1. ordered Cd0.5Hg0.5Se (P3m1, trigonal), +2.4% uniaxial strain parallel to [1-100]: PET-OMAD-S (machine-learned potential) V/N 28.6 Å^3/atom
2. Y3NiB5C2 (Cmcm, orthorhombic): DFT (PBE) V/N 11.1 Å^3/atom
3. CoSnS3 (R3c, rhombohedral), FM ordering: DFT (LDA) (remark: doubtful) electronic DOS in a window of about ±0.2 eV centered on the Fermi energy 0.557 states/eV per atom
4. gold(I) bromide (Fm-3m, cubic): DFT (PBEsol) electronic DOS in a window of about ±0.2 eV centered on the Fermi energy 0.473 states/eV per atom, average electron speed at the Fermi level 4.865 10⁵ m/s, C11 62.34 GPa, C12 69.65 GPa, C44 2.76 GPa
5. Sc2YN3 (Immm, orthorhombic): PET-OMat-S (machine-learned potential) K_0 174 GPa
6. PtGe3Se3Te (P4/mmm): DFT (PBEsol) theoretical E_gap 0.00 eV
7. In3GaS4, sheet, +0.5% biaxial strain in its plane: DFT (PBE) (remark: doubtful) IP 6.38 eV
8. HfZr2S6 (P-3m1, trigonal), (0001) biaxial strain, ε = -1.5%: DFT (PBEsol) lattice strain perpendicular to the (0001) planes 2.141 %
9. Ta2W2MoN5 (P3m1, trigonal), (0001) biaxial strain, ε = +0.8%: DFT (PBEsol) lattice strain perpendicular to the (0001) planes -0.468 %
10. manganese(II) chloride, ultrathin sheet: WC effective mass of electrons 1.30 m_e
11. ordered Cd0.5Zn0.5O (P3m1, trigonal), at 10 GPa: PBE+U lowest zone-center optical phonon frequency (negative if imaginary) 51.42 cm^-1
12. Hf2Ag (I4/mmm, tetragonal), (001) biaxial strain, ε = +3%: AM05 (remark: doubtful: differences from other cells or methods may come from unequal k-meshes, smearings or other settings; without LO-TO splitting) highest-frequency Γ mode without LO–TO splitting 160 cm^-1